Computed values

crystal & symmetry & theory & resistivity times mean free path along worst axis [×10⁻¹⁶ Ω m²] & spin polarisation of current [%] \\
\hline
Mn$_{5}$Sc$_{2}$B$_{4}$ & Fmmm & DFT (r2SCAN) & 30.3 & 11 \\